- (110) face of silicon in which every outermost atom carries one hydrogen atom, RuO4 adsorbed, 1.25 nm² supercell, gas pressure 10 Pa: transition-state theory on r2SCAN+rVV10 (remark: not checked against measurements; a lower, reacted state exists; an electron probably moves on adsorption) log10 of the equilibrium fractional coverage by the intact molecule at 250 °C, ignoring reactions -8.3
- β-Si3N4(0001) with 6.0 OH and 6.0 NH per nm², carrying the product of O-H* + Ru(cymene)(chd) → O-Ru(cymene)(chd·H)*, H2 adsorbed, 1.50 nm² supercell, gas pressure 10 Pa: transition-state theory on r2SCAN+rVV10 (remark: not checked against measurements; the slab has a lower form) log10 of the equilibrium fractional coverage by the intact molecule at 250 °C, ignoring reactions -8.0